DFT (LDA) run on Al₂AuAgS₄ (I-4, No. 82) (remark: doubtful: the cell and its end members may not have kept one structure) finished: mixing enthalpy with respect to I-42d AgAlS₂ and I-42d AuAlS₂ = -1.023 meV per atom